Computed values

compound & system & method & remark & core-level Ru 3d5/2 binding energy (from the Fermi level, calibrated to one measured line) [eV] & core-level Ru 3d5/2 binding-energy shift (relative to the substrate's own line) [eV] & initial-state part of the Ru 3d5/2 shift (relative to the substrate's own line) [eV] & final-state (screening) part of the Ru 3d5/2 shift (relative to the substrate's own line) [eV] \\
\hline
Ru(0001)-(2×2) with 0.25 ML of O in hcp sites & surface Ru atom (bonded to O and 9 Ru, and to 2 C of the adsorbate; 0.9 Å below the adsorbate-free surface's top heavy atom) beside reacted RuCpEt(CO)2 (split into C7H5O2Ru (on Ru) and C2H5 (on Ru)), 0.99 nm⁻² coverage & r2SCAN ΔSCF on r2SCAN+rVV10 geometries & its lab check passed, but had no case like this; other products may be lower & 280.28 & 0.28 & 0.27 & 0.01 \\